Simulation summary

Task: estimate the r²SCAN result for In6As5N (P31m) (+2.4% (0001) biaxial strain, out-of-plane dimension fixed).
Answer: strain energy Es 13.12 meV atom⁻¹ and average in-plane stress (tensile positive) 3.349 GPa

Task: estimate the PET-MAD-S 1.6 (machine-learned potential) result for Pt2NiCuAl5 intermetallic (P3m1) (+1.5% strain along [0001], no Poisson relaxation).
Answer: strain energy Es 1.865 meV atom⁻¹ and uniaxial stress (tension positive) 2.434 GPa

Q: What does GGA-PBEsol give for SiO2 (Fd-3m) (+3.6% uniaxial strain along [001])?
A: The strain energy Es is 5.703 meV atom⁻¹ and the uniaxial stress (tension positive) is 3.173 GPa.

Q: What does PET-MAD-S 1.6 (machine-learned potential) give for BiTe (R-3m) (+2.25% biaxial strain in the (0001) plane) (remark: doubtful: it relaxed to a cell whose proportions differ from the given one's by over 8%)?
A: The strain energy Es is 2.563 meV atom⁻¹ and the average in-plane stress (tensile positive) is 0.460 GPa.

Q: What does PET-MAD-S 1.6+D3(BJ) (machine-learned potential) give for 8H-SiC (ε_[1-100] = +1.6%, uniaxial)?
A: The strain energy Es is 3.588 meV atom⁻¹ and the uniaxial stress (tension positive) is 6.883 GPa.

Q: What does MACE-MPA-0 (machine-learned potential) give for Ba2La2MnO6 (barium lanthanum manganese oxide) (I4/mmm) (ε_[110] = -1.5%, uniaxial)?
A: The strain energy Es is 1.327 meV atom⁻¹ and the uniaxial stress (tension positive) is -1.624 GPa.

Q: What does vdW-DF-cx give for AlCu intermetallic (P4/mmm) (under biaxial strain of +1.5% in the (001) plane) (remark: doubtful)?
A: The strain energy Es is 2.590 meV atom⁻¹.

Q: What does BLYP give for an atomically thin sheet of TiSTe (uniaxial Δa/a0 = +1%, with a the shortest lattice vector)?
A: The strain energy Es is 0.705 meV atom⁻¹ and the uniaxial stress (tension positive) is 0.576 N/m.